{"compound": "Nb3GaC2", "space_group": "P63/mmc", "method": "DFT (r2SCAN)", "formation energy per atom [eV atom⁻¹]": -0.64}
{"compound": "monoclinic Ba2Al3", "space_group": "C2/c", "method": "DFT (r2SCAN)", "density of states at the Fermi level [per eV per atom]": 0.46}
{"compound": "Ca2PbO4", "space_group": "Pbam", "method": "DFT (r2SCAN)", "Pb 6s orbital occupancy per atom": 1.0, "centre of gravity of the occupied Pb 6s states with respect to the top of the valence band [eV]": -6.42, "Pb 6p orbital occupancy per atom": 0.9, "centre of gravity of the occupied Pb 6p states with respect to the top of the valence band [eV]": -2.91, "O 2p orbital occupancy per atom": 5.1, "centre of gravity of the occupied O 2p states with respect to the top of the valence band [eV]": -1.47}
{"compound": "tetragonal Y2ZrP3", "space_group": "I4/mmm", "method": "DFT (r2SCAN)", "ε1 at 633 nm": 7.0, "imaginary part of the relative permittivity at 633 nm": 8.0}
{"compound": "Sr2Pd5Si3", "space_group": "Ibam", "method": "DFT (r2SCAN)", "ρλ along the worst axis [×10⁻¹⁶ Ω m²]": 37.6}
{"compound": "orthorhombic NiTaO(PO4)2", "space_group": "Pnma", "method": "hybrid DFT (HSE06)", "maximum absolute local magnetic moment on Ni (atomic-sphere integration) [μ_B]": 1.82, "maximum absolute local magnetic moment on O (atomic-sphere integration) [μ_B]": 0.36}
{"compound": "Cu2CoFe3(PO4)6", "space_group": "R3", "method": "r2SCAN+U", "minimum P–O interatomic distance [Å]": 1.51, "minimum Co–O interatomic distance [Å]": 1.90, "minimum Fe–O interatomic distance [Å]": 1.91, "minimum Cu–O interatomic distance [Å]": 2.08}
{"compound": "Sr2Co(PO4)2", "space_group": "P21/c", "method": "r2SCAN+U shifted to the HSE06 gap", "b-axis refractive index at 589 nm": 1.67, "n (λ = 589 nm, E at 39° to a)": 1.67, "n(589 nm) at 46° from c": 1.68}
{"compound": "monoclinic KCdZnCl5", "space_group": "C2/c", "method": "hybrid DFT (HSE06)", "calculated bandgap [eV]": 4.91}
{"compound": "tetragonal Ca4BiAsN", "space_group": "I4mm", "method": "r2SCAN+rVV10", "magnitude of the As quadrupole coupling constant [MHz]": 2.98, "highest nuclear quadrupole resonance frequency of arsenic [MHz]": 1.49, "EFG tensor eigenvalue Vzz for N [×10²¹ V/m²]": 1.60, "ηQ(N)": 0.00, "magnitude of the N quadrupole coupling constant [MHz]": 0.790, "highest nuclear quadrupole resonance frequency of nitrogen [MHz]": 0.593}
{"compound": "triclinic Pd2AsO4", "space_group": "P-1", "method": "DFT (r2SCAN)", "formation energy per atom [eV atom⁻¹]": -0.74}
{"compound": "monoclinic BaRhZn3", "space_group": "C2/m", "method": "DFT (r2SCAN)", "spectral width of the hyperbolic regime [eV]": 0.00, "avg. Im ε_inter for λ from 800 to 2500 nm": 35}
{"compound": "SrCaMg", "space_group": "Pnma", "method": "DFT (r2SCAN)", "density of states at the Fermi level [per eV per atom]": 1.15}
{"compound": "LiRu2B2", "space_group": "P4/mbm", "method": "DFT (r2SCAN)", "L*": 78, "CIELAB a* (+ red, − green)": -1, "CIELAB b* (+ yellow, − blue)": 5, "chroma (C*ab)": 5}
{"compound": "Sr2Mn(PO4)(P2O7)", "space_group": "P21/c", "method": "r2SCAN+U", "Mn local moment [μ_B]": 3.38}
{"compound": "tetragonal NiPdZnAl", "space_group": "P4mm", "method": "DFT (r2SCAN)", "density of states at the Fermi level [per eV per atom]": 0.41}
{"compound": "Na8CmSi6O18", "space_group": "R-3m", "method": "DFT (r2SCAN)", "O 2p orbital occupancy per atom": 5.2, "centre of gravity of the occupied O 2p states with respect to the top of the valence band [eV]": -2.66}
{"compound": "tetragonal PrIr4B4", "space_group": "P42/n", "method": "DFT (r2SCAN)", "ρλ along the worst axis [×10⁻¹⁶ Ω m²]": 51.9}
{"compound": "tetragonal SrCrHO2", "space_group": "P4/mmm", "method": "DFT (r2SCAN)", "formation energy per atom [eV atom⁻¹]": -2.14}
{"compound": "monoclinic Rb2Pb3Cl8", "space_group": "C2/m", "method": "r2SCAN+rVV10", "EFG tensor eigenvalue Vzz for Rb [×10²¹ V/m²]": -1.76, "ηQ(Rb)": 0.11, "magnitude of the Rb quadrupole coupling constant [MHz]": 5.68, "highest nuclear quadrupole resonance frequency of rubidium [MHz]": 2.84}
{"compound": "rhombohedral Cs3(B12H12)I", "space_group": "R-3m", "method": "r2SCAN + spin-orbit coupling", "bandgap (r2SCAN, SOC included) [eV]": 4.86}
{"compound": "orthorhombic Cs2CuMnS4", "space_group": "Fddd", "method": "r2SCAN+rVV10", "magnetic polarization J [T]": 0.10}
{"compound": "monoclinic Cs5Ti2S6", "space_group": "C2/c", "method": "r2SCAN+rVV10", "spin splitting between the valence band edges [eV]": 1.44, "spin splitting between the conduction band edges [eV]": 0.18}
{"compound": "rhombohedral Tl2InBr3", "space_group": "R-3c", "method": "r2SCAN+rVV10", "me* (DOS) [m_e]": 0.75, "conduction band effective density of states Nc at 300 K [cm⁻³]": 1.6e+19, "splitting between the lowest and second-lowest conduction bands [eV]": 0.56, "mh* [m_e]": 0.39, "density of states effective mass of holes [m_e]": 0.39, "effective density of states at the valence band edge at 300 K [cm⁻³]": 6.1e+18}